DFT results

* the bcc W(110) / one sheet of h-BN / bcc W(110) junction, listed from the bottom up, matched at 7:9:7 surface cells, strained by up to 1.6%, each crystal's close-packed rows turned from the last one's by 6° then 6°, taking the sheet's zigzag rows: PBEsol + Landauer transport (remark: the same calculation in r2SCAN missed its lab check on sharp joins of pure metals; an idealized interface; a layer is distorted or partly rebuilt) specific resistance 5.88 fΩ m², R̄ 84.3 %, ballistic Landauer conductance per unit area 0.1434 ×10¹⁵ S/m²
* gaseous MoCl5, name: molybdenum pentachloride: CCSD(T)//ωB97X-D3(BJ) (remark: not checked against measurements; a large triples correction) IP_vert 9.17 eV
* bilayer heterojunction with a MoS2 top layer and a polar CuInP2Se6 bottom layer, 2×2 on 1×1 supercell, polar layer strained to match, polarization pointing away from MoS2, which sits on the Cu-free side: rev-vdW-DF2 (remark: not checked against measurements) valence band offset (MoS2 VBM minus polar-layer VBM) -0.286 eV, top of the MoS2 valence band referred to the vacuum level under the polar layer -5.701 eV, CBO (MoS2 CBM minus polar-layer CBM) 0.416 eV, MoS2 CBM referenced to the vacuum level on the polar-layer side -3.974 eV
* vacancy of Sb in free-standing monolayer antimonene (buckled honeycomb): rev-vdW-DF2 (remark: such values missed their lab check) acceptor ionization energy (0/−) 1.12 eV, (0/−) defect level below the bottom of the conduction band 0.10 eV, defect level ε(0/-1) with respect to the vacuum level -3.83 eV